Simulation summary

At the r2SCAN with HSE06 band edges level, B on N's site in YAl3N4 (Cm) (an ordered alloy, on the 2a site with 2 Al + 2 Y neighbours at a mean 1.99 Å, in the growth that favours it most, with chemical potentials relative to the elements of -0.57 eV for B and -2.89 eV for N) (remark: an unsure finite-size correction; the host itself is unstable; the chemical potentials are unsure; not checked against measurements) shows a formation energy with Fermi level at valence band top (charge +5) of -5.06 eV.

At the r2SCAN with HSE06 band edges level, Fe at an interstitial site in zinc-blende aluminum arsenide (F-43m) (best-case growth conditions for incorporation, μ_Fe = 0 eV with the elemental standard state as zero) (remark: a lower state may be missing; not checked against measurements) shows a formation energy with Fermi level at valence band top (charge +2) of 0.71 eV, a formation energy with Fermi level at valence band top (charge +1) of 1.08 eV, a formation energy with Fermi level at valence band top (charge 0) of 2.41 eV, a formation energy with Fermi level at valence band top (charge -1) of 4.85 eV, a formation energy with Fermi level at valence band top (charge -2) of 7.47 eV and a formation energy with Fermi level in mid gap of 2.12 eV.

According to r2SCAN+rVV10 with HSE06 band edges, a Sc atom occupying a Mo lattice site in 2H-molybdenum disulfide (P63/mmc) (at the chemical-potential limit giving the lowest formation energy, Δμ(Sc) = -5.54 eV, Δμ(Mo) = -2.97 eV (elemental references)) (remark: an unsure finite-size correction; not checked against measurements) has a formation energy with Fermi level at valence band top (charge -3) of 5.34 eV.

At the r2SCAN with HSE06 band edges level, Pd at an interstitial site in tetragonal zirconia (best-case growth conditions for incorporation, μ_Pd = 0 eV with the elemental standard state as zero) (remark: a lower state may be missing; an unsure finite-size correction; not checked against measurements) shows a formation energy with Fermi level at valence band top (charge +4) of -5.05 eV.

According to r2SCAN with HSE06 band edges, a Mo atom occupying an Al lattice site in YAG (YAG) (at the 16a Wyckoff position, CN = 6 (O), d_avg = 1.92 Å, growth conditions most favourable for incorporation, Δμ(Mo) = -0.06 eV, Δμ(Al) = -3.56 eV, zero = pure element) (remark: not checked against measurements) has a formation energy with Fermi level at valence band top (charge +2) of -5.24 eV, a formation energy with Fermi level at valence band top (charge +1) of -2.56 eV, a formation energy with Fermi level at valence band top (charge 0) of 1.07 eV and a formation energy with Fermi level in mid gap of 0.56 eV.

At the r2SCAN with HSE06 band edges level, N at an interstitial site in anatase (titanium dioxide) (best-case growth conditions for incorporation, μ_N = -1.03 eV with the elemental standard state as zero) (remark: a lower state may be missing; an unsure finite-size correction; not checked against measurements) shows a formation energy with Fermi level at valence band top (charge +5) of -4.21 eV.

At the r2SCAN with HSE06 band edges level, a Ga atom occupying a Hf lattice site in ordered Hf0.5Zr0.5O2 (P21) (ordered alloy, at the chemical-potential limit that minimizes the defect formation energy, μ_Ga = -3.57 eV and μ_Hf = -9.21 eV referenced to the elements) (remark: not checked against measurements) shows a formation energy with Fermi level at valence band top (charge +1) of 1.34 eV, a formation energy with Fermi level at valence band top (charge 0) of 2.48 eV, a formation energy with Fermi level at valence band top (charge -1) of 3.41 eV and a formation energy with Fermi level in mid gap of 0.56 eV.

At the r2SCAN with HSE06 band edges level, a Hf atom occupying a Zn lattice site in inverse spinel zinc orthostannate (P4122) (at the 4a Wyckoff position, CN = 6 (O), d_avg = 2.13 Å, growth conditions most favourable for incorporation, Δμ(Hf) = -5.8 eV, Δμ(Zn) = -0.48 eV, zero = pure element) (remark: not checked against measurements) shows a formation energy with Fermi level at valence band top (charge +2) of -4.43 eV and a formation energy with Fermi level in mid gap of -1.16 eV.

According to r2SCAN with HSE06 band edges, a Fe atom occupying a Ga lattice site in indium gallium zinc oxide (R3m) (at the chemical-potential limit giving the lowest formation energy, Δμ(Fe) = -2.59 eV, Δμ(Ga) = -3.76 eV (elemental references)) (remark: the defect may not keep this charge in a larger cell; not checked against measurements) has a formation energy with Fermi level at valence band top (charge -1) of 3.97 eV.

According to r2SCAN with HSE06 band edges, a C atom occupying a Ga lattice site in CuAu-ordered Ga0.5Al0.5As (P-4m2) (ordered alloy, at the chemical-potential limit that minimizes the defect formation energy, μ_C = 0 eV and μ_Ga = -0.9 eV referenced to the elements) (remark: not checked against measurements) has a formation energy with Fermi level at valence band top (charge +1) of 3.20 eV, a formation energy with Fermi level at valence band top (charge 0) of 4.33 eV, a formation energy with Fermi level at valence band top (charge -1) of 5.86 eV, a formation energy with Fermi level at valence band top (charge -2) of 8.03 eV, a formation energy with Fermi level at valence band top (charge -3) of 10.33 eV and a formation energy with Fermi level in mid gap of 4.12 eV.

At the r2SCAN with HSE06 band edges level, a Ni atom occupying a Pb lattice site in tetragonal lead titanate (P4mm) (at the chemical-potential limit giving the lowest formation energy, Δμ(Ni) = 0 eV, Δμ(Pb) = -0.26 eV (elemental references)) (remark: a lower state may be missing; not checked against measurements) shows a formation energy with Fermi level at valence band top (charge -2) of 6.46 eV.

According to HSE06, Ir on Hf's site in monoclinic HfO2 (P21/c) (with the pure elements as reservoirs) (remark: a hybrid suits this metal reservoir poorly; not checked against measurements) has a formation energy with Fermi level at valence band top (charge -1) of 12.78 eV and a formation energy with Fermi level at valence band top (charge -3) of 21.67 eV.

At the HSE06 level, interstitial W in BN (F-43m) (with the pure elements as reservoirs) (remark: a lower state may be missing; a hybrid suits this metal reservoir poorly; not checked against measurements) shows a formation energy with Fermi level at valence band top (charge +3) of 13.43 eV.

At the r2SCAN with HSE06 band edges level, a P atom occupying a Zn lattice site in sphalerite zinc selenide (at the chemical-potential limit giving the lowest formation energy, Δμ(P) = 0 eV, Δμ(Zn) = -1.5 eV (elemental references)) (remark: an unsure finite-size correction; not checked against measurements) shows a formation energy with Fermi level at valence band top (charge +3) of 0.45 eV.

At the r2SCAN with HSE06 band edges level, a Sb atom occupying a Ti lattice site in cubic perovskite strontium titanate (at the chemical-potential limit giving the lowest formation energy, Δμ(Sb) = -0.52 eV, Δμ(Ti) = -6.19 eV (elemental references)) (remark: not checked against measurements) shows a formation energy with Fermi level at valence band top (charge +1) of -2.48 eV and a formation energy with Fermi level in mid gap of -0.82 eV.

According to r2SCAN with HSE06 band edges, a Hg atom occupying a Ga lattice site in wurtzite gallium nitride (at the chemical-potential limit giving the lowest formation energy, Δμ(Hg) = 0 eV, Δμ(Ga) = -0.27 eV (elemental references)) (remark: not converged with the cell's size; the defect may not keep this charge in a larger cell; not checked against measurements) has a formation energy with Fermi level at valence band top (charge +1) of 5.42 eV.

At the r2SCAN+rVV10 with HSE06 band edges level, a Sn atom occupying a Sb lattice site in indium antimonide-I (at the chemical-potential limit giving the lowest formation energy, Δμ(Sn) = 0 eV, Δμ(Sb) = -0.41 eV (elemental references)) (remark: an unsure finite-size correction; not checked against measurements) shows a formation energy with Fermi level at valence band top (charge 0) of 0.64 eV, a formation energy with Fermi level at valence band top (charge -1) of 0.71 eV and a formation energy with Fermi level in mid gap of 0.53 eV.

According to HSE06, W at an interstitial site in 4H-silicon carbide (Δμi = 0 for all elements, relative to the elemental phases) (remark: a lower state may be missing; a hybrid suits this metal reservoir poorly; not checked against measurements) has a formation energy with Fermi level at valence band top (charge 0) of 9.99 eV.

According to r2SCAN+rVV10 with HSE06 band edges, an Au atom occupying an In lattice site in zinc-blende indium phosphide (F-43m) (at the chemical-potential limit giving the lowest formation energy, Δμ(Au) = -0.04 eV, Δμ(In) = -0.49 eV (elemental references)) (remark: the defect may not keep this charge in a larger cell; not checked against measurements) has a formation energy with Fermi level at valence band top (charge +2) of 2.37 eV.

According to r2SCAN with HSE06 band edges, a substitutional Fe atom in c-silicon (at the chemical-potential limit giving the lowest formation energy, Δμ(Fe) = -0.84 eV, Δμ(Si) = 0 eV (elemental references)) (remark: not checked against measurements) has a formation energy with Fermi level at valence band top (charge 0) of 3.43 eV, a formation energy with Fermi level at valence band top (charge -1) of 4.22 eV, a formation energy with Fermi level at valence band top (charge -2) of 5.55 eV and a formation energy with Fermi level in mid gap of 3.43 eV.

According to r2SCAN+rVV10 with HSE06 band edges, a Sc atom occupying a W lattice site in 2H-tungsten disulfide (at the chemical-potential limit giving the lowest formation energy, Δμ(Sc) = -5.54 eV, Δμ(W) = -2.74 eV (elemental references)) (remark: the defect may not keep this charge in a larger cell; not checked against measurements) has a formation energy with Fermi level at valence band top (charge +1) of 3.11 eV.

At the HSE06 level, P at an interstitial site in cubic yttrium oxide (Δμi = 0 for all elements, relative to the elemental phases) (remark: a lower state may be missing; an unsure finite-size correction; not checked against measurements) shows a formation energy with Fermi level at valence band top (charge +5) of -10.62 eV.

According to r2SCAN with HSE06 band edges + a polaron self-interaction correction, Cl on O's site in B-Nb2O5 (C2/c) (on the 8f site with 2 Nb neighbours at a mean 1.94 Å, in the growth that favours it most, with chemical potentials relative to the elements of -1.6 eV for Cl and -3.19 eV for O) (remark: not converged with the cell's size; not checked against measurements) has a formation energy with Fermi level at valence band top (charge 0) of 1.50 eV.

At the r2SCAN with HSE06 band edges level, Al at an interstitial site in α-quartz silica (best-case growth conditions for incorporation, μ_Al = -1.5 eV with the elemental standard state as zero) (remark: a lower state may be missing; not checked against measurements) shows a formation energy with Fermi level at valence band top (charge +1) of -0.01 eV, a formation energy with Fermi level at valence band top (charge 0) of 5.94 eV, a formation energy with Fermi level at valence band top (charge -1) of 11.69 eV, a formation energy with Fermi level at valence band top (charge -2) of 19.93 eV and a formation energy with Fermi level in mid gap of 3.89 eV.